Formula & Case & Functional & Remark & Energy of the doublet relative to the quartet [kJ/mol] \\
\hline
gaseous Co(triaz)2 & triaz: 1,3-diisopropyltriazenido & PBE0-D3(BJ) & a ground state's spin is unsure & 21.4 \\
gaseous Ni(CH3C(O)CHC(CH2)O)(acac) & acac: acetylacetonate & PBE0-D3(BJ)//ωB97X-D3(BJ) & a ground state's spin is unsure & 6.7 \\